First-principles data

At the rev-vdW-DF2 level, Al(CH$_3$O)I adsorbed on the Al-terminated Al$_3$Ta(110) surface shows a Al-I bond length within the adsorbate of 2.54 Å. According to rev-vdW-DF2, AlFI$_3$* on Al/Ir-terminated IrAl(110) (remark: a bond is so stretched that an adsorbate may be little more than its pieces; some starts fell apart, so it may be short-lived) has a Al-I bond length within the adsorbate of 2.50 Å.